{"compound": "HgZn3Te4", "space_group": "I-42m", "method": "r2SCAN+rVV10", "hydrostatic charge constant (d_h) [pC/N]": 0.0, "maximum shear piezoelectric coefficient [pC/N]": 1.0, "maximum thickness-shear electromechanical coupling coefficient k² [%]": 0.0}
{"compound": "Mg3CdS4", "space_group": "#31", "method": "r2SCAN+rVV10", "hydrostatic charge constant (d_h) [pC/N]": 0.4, "minimum principal converse piezoelectric coefficient d with the field along the polar axis [pC/N]": -5.7, "maximum shear piezoelectric coefficient [pC/N]": 16.1, "maximum thickness-shear electromechanical coupling coefficient k² [%]": 8.73}
{"compound": "Cd3BeSe4", "space_group": "#215", "method": "DFT-r2SCAN", "hydrostatic charge constant (d_h) [pC/N]": 0.0, "maximum shear piezoelectric coefficient [pC/N]": 3.77, "maximum thickness-shear electromechanical coupling coefficient k² [%]": 0.5}
{"compound": "ZnScGaO4", "space_group": "#160", "method": "DFT-r2SCAN", "hydrostatic charge constant (d_h) [pC/N]": 0.3, "minimum principal converse piezoelectric coefficient d with the field along the polar axis [pC/N]": -1.24, "maximum shear piezoelectric coefficient [pC/N]": 5.1, "maximum thickness-shear electromechanical coupling coefficient k² [%]": 1.6}
{"compound": "Sm3AlO6", "space_group": "#36", "method": "DFT-r2SCAN", "hydrostatic charge constant (d_h) [pC/N]": 1.1, "minimum principal converse piezoelectric coefficient d with the field along the polar axis [pC/N]": -1.01, "maximum shear piezoelectric coefficient [pC/N]": 6.1, "maximum thickness-shear electromechanical coupling coefficient k² [%]": 1.5}
{"compound": "NaLi2ErI6", "space_group": "#5", "method": "r2SCAN+rVV10", "hydrostatic charge constant (d_h) [pC/N]": 0.3, "minimum principal converse piezoelectric coefficient d with the field along the polar axis [pC/N]": -3.6, "maximum shear piezoelectric coefficient [pC/N]": 7.6, "maximum thickness-shear electromechanical coupling coefficient k² [%]": 0.5}
{"compound": "BaSb2B2O7", "space_group": "R32", "method": "DFT-r2SCAN", "hydrostatic charge constant (d_h) [pC/N]": 0.0, "maximum shear piezoelectric coefficient [pC/N]": 11.8, "maximum thickness-shear electromechanical coupling coefficient k² [%]": 0.7, "sensor FOM (clamped thin film) [GV/m]": 2.5}
{"compound": "La4Ga6O15", "space_group": "#46", "method": "DFT-r2SCAN", "hydrostatic charge constant (d_h) [pC/N]": 1.03, "minimum principal converse piezoelectric coefficient d with the field along the polar axis [pC/N]": -0.5, "maximum shear piezoelectric coefficient [pC/N]": 25.8, "maximum thickness-shear electromechanical coupling coefficient k² [%]": 9.3}
{"compound": "bazirite (barium zirconium silicate)", "method": "DFT-r2SCAN", "hydrostatic charge constant (d_h) [pC/N]": 0.0, "maximum shear piezoelectric coefficient [pC/N]": 3.3, "maximum thickness-shear electromechanical coupling coefficient k² [%]": 0.7}
{"compound": "C-type gallium metaphosphate", "method": "DFT-r2SCAN", "hydrostatic charge constant (d_h) [pC/N]": 0.258, "maximum shear piezoelectric coefficient [pC/N]": 0.8, "maximum thickness-shear electromechanical coupling coefficient k² [%]": 0.0}
{"compound": "B3 beryllium sulfide", "method": "DFT-r2SCAN", "hydrostatic charge constant (d_h) [pC/N]": 0.0, "maximum shear piezoelectric coefficient [pC/N]": 2.7, "maximum thickness-shear electromechanical coupling coefficient k² [%]": 1.0, "sensor FOM (clamped thin film) [GV/m]": 3.8}
{"compound": "chalcopyrite zinc silicon arsenide", "method": "r2SCAN+rVV10", "hydrostatic charge constant (d_h) [pC/N]": 0.0, "maximum shear piezoelectric coefficient [pC/N]": 2.1, "maximum thickness-shear electromechanical coupling coefficient k² [%]": 0.1}